Computed values

compound; system; functional; remark; result
substrate-free ZrO₂ film 2 cation layers thick, cut parallel to the (100) plane of the non-polar Pbcn crystal; Miller indices referred to a 5.0 × 5.6 × 5.2 Å cell, clean surface; r2SCAN+rVV10; "not checked against measurements; the Pbcn crystal isn't quite a minimum; the film left that phase as it relaxed, and what it became depends on the search"; average bond distance in metal layer 1 counting inward from the surface (mean of top and bottom) 2.048 angstrom
antipolar Pbca Hf₀.₅Zr₀.₅O₂ (010) slab in vacuum (6 cation layers); bare slab biaxially strained by +3%, Hf and Zr on alternating cation planes, indices based on a 10.0 × 5.2 × 5.1 Å unit cell; r2SCAN+rVV10; "not checked against measurements; it may have no barrier to the lower form; only metastable"; "mean cation–anion bond length in cation layer 1 (numbered from the higher-vacuum-level side) 2.055 angstrom; mean cation–anion bond length in cation layer 2 (numbered from the higher-vacuum-level side) 2.161 angstrom; mean cation–anion bond length in cation layer 3 (numbered from the higher-vacuum-level side) 2.165 angstrom; mean cation–anion bond length in cation layer 4 (numbered from the higher-vacuum-level side) 2.160 angstrom; mean cation–anion bond length in cation layer 5 (numbered from the higher-vacuum-level side) 2.142 angstrom; mean cation–anion bond length in cation layer 6 (numbered from the higher-vacuum-level side) 2.054 angstrom"